## polar o-phase (Pca21) HfO2 (011) film with 8 layers of metal ions and vacuum on both sides, polarization along c, H2O adsorbed on both sides, 5 per side per 37 Å² surface cell
r2SCAN+rVV10 results
remark: this method missed its lab check; includes the effect of the field from its faces' net charge; rough, as the bare film leaves this phase
E_ads per H2O on the clean slab (negative if exothermic): -1.120 eV

## polar o-phase (Pca21) Hf0.5Zr0.5O2 (100) film with 2 layers of metal ions and vacuum on both sides, polar axis [001], Hf planes alternating with Zr planes, O → 2 F substitution at a coverage of 2 per 26 Å² on each surface
HSE06 on r2SCAN+rVV10 geometries results
remark: not checked against measurements; rough, as the bare film leaves this phase
reaction energy relative to the bare film per O replaced by 2 F, consuming HF and releasing H2O (negative if favorable): -1.866 eV

## vacuum-separated ZrO2 (110) slab containing 2 cation planes and constructed from the tetragonal structure (space group P42/nmc), indexed in a 3.6 × 3.6 × 5.2 Å basis, double-sided H2O adsorption, 2 per side per 26 Å² cell
r2SCAN on r2SCAN+rVV10 geometries results
remark: the same calculation in r2SCAN+rVV10 missed its lab check; the bare film was held to its symmetry
E_ads per H2O on the clean slab (negative if exothermic): -2.425 eV